Calculations on TiSnTaS6 [P3m1] (-1% biaxial strain in the (0001) plane) with PBE+D3(BJ) yield a volume of 19.4 Å³ per atom.
Calculations on MoVAl [I4mm] with GGA-PBE yield a density of states within about 0.2 eV of the Fermi level of 0.648 states/eV per atom and a mean Fermi velocity of 2.765 10⁵ m/s.
With GGA-PBEsol, we obtain for Hf2NiCu [Amm2] (+0.8% biaxial strain in the (010) plane) a volume of 16.2 Å³ per atom.
With LDA, we obtain for TiNbN2 [P-6m2] a density of states within about 0.2 eV of the Fermi level of 0.470 states/eV per atom and a mean Fermi velocity of 3.608 10⁵ m/s.
With PBE0, we obtain for Cd2SeTe [P3m1] (on the lattice of Hg2SeTe) a calculated band gap of 1.45 eV.
Calculations on NaNbSeS [P$\bar{6}$m2] (-2.25% uniaxial strain along [0001]) with MACE-MPA-0 (machine-learned potential) yield a volume of 19.3 Å³ per atom.
Calculations on titanium orthosilicate [Cmmm] with rigid-ion Morse (force field) (remark: without LO-TO splitting) yield a highest zone-center phonon frequency of 953 cm⁻¹.
Calculations on VMo3Te2S6 [Pm] (-0.8% uniaxial strain along [100]) with r²SCAN yield a density of states within about 0.4 eV of the Fermi level of 0.344 states/eV per atom.